hybrid DFT (HSE06) gives the N–Ti complex (N(O)–Ti(Zr)) in monoclinic zirconium oxide (charge +2, spin 1/2, on the O site with 3 Zr at a mean 2.09 Å, about C1 symmetry, nucleus: Zr with 7 O at 2.07 to 2.28 Å, 3.12 Å from the atom with the most spin) (remark: hardly checked against measurements for such a metal; the isotropic part is numerically unsure by about 3 MHz; the isotropic part lacks core polarization) a principal ⁹¹Zr hyperfine value (smallest in size) of -11.7 MHz, a principal ⁹¹Zr hyperfine value (middle in size) of -11.8 MHz and a principal ⁹¹Zr hyperfine value (largest in size) of -17.7 MHz.